DFT (LDA) predicts that the trigonal TlPtAsO6(11-20) surface [P312] (10.2 Å slab) (remark: doubtful: it includes the strain energy of another functional's geometry) has a surface formation energy of 1.6 J/m².